First-principles data

formula & space group & case & functional & density of states within about 0.4 eV of the Fermi energy [states/eV per atom] \\
\hline
PtCoSe4 & - & 2D form & hybrid DFT (HSE06) & 0.333 \\
monoclinic ordered NbAs0.25P0.75 & Cm & Si at the As position (SiAs) (site 2 of 2), 1 in 4 & vdW-DF3-opt1 & 0.396 \\